BiCs$_2$S$_4$Sb (space group P3m1), 3 + 3 superlattice by PET-OMAD-S (machine-learned potential) → Voigt–Reuss–Hill shear modulus 19.45 GPa, Hill-averaged Young's modulus 49.95 GPa, Poisson's ratio (Hill) 0.284, longitudinal wave velocity of the polycrystalline aggregate 3.518 km/s, shear sound speed (polycrystalline) 1.933 km/s, θ$_D$ from elastic constants 209.1 K
Co$_{10}$CuPd (space group P$\bar{6}$m2), 1 + 1 superlattice by SevenNet-l3i5 (machine-learned potential) → Voigt–Reuss–Hill shear modulus 70.23 GPa, Hill-averaged Young's modulus 186.9 GPa, C11 292.8 GPa, C12 170.3 GPa, C13 99.65 GPa, C33 328.3 GPa
wurtzite InP by LDA → Voigt–Reuss–Hill shear modulus 33.94 GPa, Hill-averaged Young's modulus 88.03 GPa, C11 121.2 GPa, C12 53.23 GPa, C13 40.04 GPa, C33 141.1 GPa; vs observed: InP (F-43m): shear modulus 34 GPa, Young's modulus 89 GPa
CuNiP$_4$U$_2$ (space group P2$_1$/m), 2 + 2 superlattice by PET-OMat-S (machine-learned potential) → Voigt–Reuss–Hill shear modulus 71.39 GPa, Hill-averaged Young's modulus 180.3 GPa, Poisson's ratio (Hill) 0.263, longitudinal wave velocity of the polycrystalline aggregate 4.894 km/s, shear sound speed (polycrystalline) 2.775 km/s, θ$_D$ from elastic constants 363.3 K
BFeMn (space group P4/nbm), 2 + 2 superlattice by PET-OMat-S (machine-learned potential) → Voigt–Reuss–Hill shear modulus 124.6 GPa, Hill-averaged Young's modulus 300.8 GPa, Poisson's ratio (Hill) 0.208, longitudinal wave velocity of the polycrystalline aggregate 6.675 km/s, shear sound speed (polycrystalline) 4.055 km/s, θ$_D$ from elastic constants 644.0 K
Cd$_3$Tl$_3$Zr (space group R$\bar{3}$m), 1 + 1 superlattice by PET-MAD-S 1.6 (machine-learned potential) → Voigt–Reuss–Hill shear modulus 24.25 GPa, Hill-averaged Young's modulus 62.19 GPa, highest Γ-point phonon frequency of the simulation cell 160.1 cm^-1, Poisson's ratio (Hill) 0.282, longitudinal wave velocity of the polycrystalline aggregate 2.857 km/s, shear sound speed (polycrystalline) 1.574 km/s
Hf$_2$IrNi$_2$Sc$_2$Zn (space group R$\bar{3}$m), 2 + 2 superlattice by MACE-MPA-0 (machine-learned potential) → Voigt–Reuss–Hill shear modulus 44.62 GPa, Hill-averaged Young's modulus 119.2 GPa, C11 195.4 GPa, C12 100.2 GPa, C13 81.31 GPa, C33 180.7 GPa
Fe$_2$PtTa (space group P4/mmm) by PET-OMat-S (machine-learned potential) → Voigt–Reuss–Hill shear modulus 85.31 GPa, Hill-averaged Young's modulus 196.4 GPa, C11 168.4 GPa, C12 99.11 GPa, C13 53.46 GPa, C33 123.0 GPa
AuCsSSe (space group P2/m), 4 + 4 superlattice by MACE-MPA-0 (machine-learned potential) → Voigt–Reuss–Hill shear modulus 7.57 GPa, Hill-averaged Young's modulus 20.06 GPa, Poisson's ratio (Hill) 0.324, longitudinal wave velocity of the polycrystalline aggregate 2.306 km/s, shear sound speed (polycrystalline) 1.176 km/s, θ$_D$ from elastic constants 121.8 K
Ti6AgAu (space group Pm-3), 1 + 1 superlattice by PET-OMAD-S (machine-learned potential) → Voigt–Reuss–Hill shear modulus 66.52 GPa, Hill-averaged Young's modulus 169.8 GPa, highest Γ-point phonon frequency of the simulation cell 281.8 cm^-1, Poisson's ratio (Hill) 0.276, longitudinal wave velocity of the polycrystalline aggregate 5.313 km/s, shear sound speed (polycrystalline) 2.954 km/s
MoPt$_2$ (space group I4/mmm) by EAM (force field) → Voigt–Reuss–Hill shear modulus 43.07 GPa, Hill-averaged Young's modulus 121.1 GPa, C11 278.5 GPa, C12 159.2 GPa, C13 202.3 GPa, C33 239.4 GPa
Al$_2$BaGa$_6$Sr (space group Pmn2$_1$), 2 + 2 superlattice by MACE-MPA-0 (machine-learned potential) → Voigt–Reuss–Hill shear modulus 24.33 GPa, Hill-averaged Young's modulus 62.06 GPa, Poisson's ratio (Hill) 0.276, longitudinal wave velocity of the polycrystalline aggregate 3.925 km/s, shear sound speed (polycrystalline) 2.185 km/s, θ$_D$ from elastic constants 255.8 K